crystal  space group  theory  largest site-resolved magnetic moment [Bohr magnetons]  magnetization [T]  E(lowest non-FM order) − E(FM) [meV per magnetic atom]
WCu3KS4  P2  DFT-r2SCAN  0.81  0.00  -8